Simulation summary

With r2SCAN+rVV10+SOC, we obtain for Ta2Ti3WRu6 (space group Immm) (remark: doubtful: it includes the strain energy of another functional's geometry) an E_mix (ref. Ta5WRu6 and Ti5WRu6, both Immm) of 41.37 meV per atom.